Simulation summary

We ran LAK on Zr2S (space group #194) and found that its V/N is 21.2 Å³/atom.

When ZrZnGa (space group F-43m) (on the lattice of ZrCuGa) is calculated with HSE06, the density of states within about 0.2 eV of the Fermi energy is 0.388 states/eV per atom and the average Fermi velocity is 6.569 10⁵ m/s.

We ran PBEsol on TiZn5 (space group #65) and found that its formation enthalpy is -0.14 eV per atom.

When HfVPt2 (space group #74) is calculated with OFR2 (remark: doubtful: the cell and its end members may not have kept one structure), the mixing enthalpy with respect to P4/nmm HfPt and P4/nmm VPt is 56.56 meV per atom.

We ran r2SCAN on HgGa4P4Te (space group #160) (remark: without LO-TO splitting) and found that its maximum zone-center phonon frequency (no LO-TO splitting) is 370 cm⁻¹.

When Li5CuO4 (space group C2/m) is calculated with MACE-MPA-0 (machine-learned potential), the V/N is 10.0 Å³/atom.

When WOBr3 (tungsten oxytribromide) (space group #12) (uniaxially strained by -1% along [100]) is calculated with rVV10, the V/N is 25.0 Å³/atom.

We ran PBEsol on BeZn3S2Se2 (space group #6) and found that its transverse acoustic velocity v_T in polycrystalline form is 2.758 km/s and its elastic-constant Debye temperature T_D is 341.2 K.

When In3Sn2GeSb3 (space group #146) is calculated with LDA, the density of states within about 0.4 eV of the Fermi energy is 0.386 states/eV per atom.

When MoZn3 (space group #25) is calculated with PET-OMAD-S (machine-learned potential), the formation enthalpy is 0.12 eV per atom.

We ran r2SCAN on MgNbGa2 (space group #123) and found that its C13 is 83.44 GPa, its C33 is 191.1 GPa, its C44 is 75.28 GPa, its Poisson's ratio from the Hill-averaged bulk and shear moduli is 0.263, its longitudinal wave velocity of the polycrystalline aggregate is 5.455 km/s and its transverse acoustic velocity v_T in polycrystalline form is 3.095 km/s.

We ran PBEsol on MgIn2ZnF6 (space group #225) and found that its V/N is 13.7 Å³/atom.